compound  space group  system  method  remark  substitution energy [eV]
Ba2CuGa7  Cmm2  Al atom occupying a Ga lattice site (Al(Ga)) (site 2 of 5), substituted fraction x = 1/21  HSE06 hybrid DFT  -  0.28
MgSe  P4_2/mnm  As atom occupying a Se lattice site (As(Se)), substituted fraction x = 1/16  MS2  doubtful: it includes the strain energy of another functional's geometry  2.89